{"formula": "intermetallic Ti3Ni2", "sg": "P4/mmm, tetragonal", "xc": "HSEsol", "calculated bandgap energy [eV]": 0.0}
{"formula": "barium copper bismuth oxide (Ba2Cu3BiO6)", "sg": "P4/mmm, tetragonal", "case": "(101) slab, 7.3 Å thick film", "xc": "DFT-HSE06", "calculated bandgap energy [eV]": 0.0}
{"formula": "TiGeN2O", "sg": "Cc", "case": "(010) surface, 12.0 Å film", "xc": "DFT-HSE06", "calculated bandgap energy [eV]": 3.2}
{"formula": "Ni6Ag2CoCu3Sn4", "sg": "Cm, monoclinic", "xc": "DFT-HSE06", "calculated bandgap energy [eV]": 0.0}
{"formula": "La3Au2Ag3", "sg": "P-62m", "xc": "r2SCAN+SOC", "calculated bandgap energy [eV]": 0.0}
{"formula": "Ni8SnAs2", "sg": "P-1", "case": "(001) surface, 18.0 Å film", "xc": "HSE12s", "calculated bandgap energy [eV]": 0.0}
{"formula": "Pd5Ag2Au", "sg": "Cmmm", "xc": "r2SCAN+rVV10", "calculated bandgap energy [eV]": 0.0}
{"formula": "MgCu2SiS2TeSe", "sg": "Cm", "xc": "LAK", "calculated bandgap energy [eV]": 1.6}